Simulation summary

| crystal | symmetry | system | method | remark | result |
|---|---|---|---|---|---|
| K4FeTe3O12 | R-3m | transition: Néel | r2SCAN linear response | - | mean-field Néel temperature by linear response 134 K; Curie-Weiss temperature by linear response -350 K; magnon bandwidth by linear response 24 meV; magnon speed by linear response 9.2 km/s |
| CeRuSi | P4/nmm | - | r²SCAN | - | formation energy -0.83 eV per atom |
| Mg2Ag | I4/mmm | - | r²SCAN | - | density 4.48 g/cm³; energy above competing phases 7 meV/atom; cohesive energy 2.25 eV/atom; states at Fermi level 0.25 per eV per atom |
| ScTaIr2 | I4/mmm | - | GGA-PBE | - | density 15.34 g/cm³; energy above competing phases 112 meV/atom; cohesive energy 7.42 eV/atom; states at Fermi level 0.84 per eV per atom |
| Pt2CoGa | I4/mmm | - | r²SCAN | - | bulk modulus 213 GPa |
| Nb3TeI4Cl3 | P3m1 | - | HSE | - | calculated band gap 1.56 eV |
| CrMo2O5 | P-1 | - | r2SCAN+U | the magnetic order is undecided | largest atomic moment 2.39 μB; magnetisation 0.25 T; lead of parallel spins over the best other order -40 meV per magnetic atom |
| BeSiO3 | Ama2 | - | HSE | - | formation energy -2.80 eV per atom |
| ZnPtSeO6 | P312 | - | r²SCAN | - | calculated band gap 1.55 eV |
| CsPuO4 | P4/mbm | - | r²SCAN | - | density 6.40 g/cm³; cohesive energy 4.95 eV/atom |
| MnCrTeO6 | Pc | double counting: following, kelvin: 600 | PBEsol+DMFT at 600 K | - | magnetic ions' share of the states at the poorer edge of that gap 44 % |
| MgS2 | R-3m | - | HSEsol | - | calculated band gap 2.07 eV |